DFT results

Calculations on the (11-20) surface of InGaAsSb (P3m1) (8.7 Å film) with DFT (PBE) yield an E_surf of 0.23 J m⁻². Experimentally, Al2O3 (phase not stated) has a mean surface energy of 0.905 J/m² (face). Calculations on the (001) surface of θ-Al2O3 (C2/m) (11.0 Å film) with r2SCAN meta-GGA yield an E_surf of 1.72 J m⁻². Calculations on an antifluorite potassium telluride(111) slab (4.8 Å film) with PET-OMAD-S+D3(BJ) (machine-learned potential) yield an E_surf of 0.27 J m⁻². With DFT (PBE), we obtain for a half-Heusler BiNiMg(110) slab (8.9 Å film) an E_surf of 0.81 J m⁻².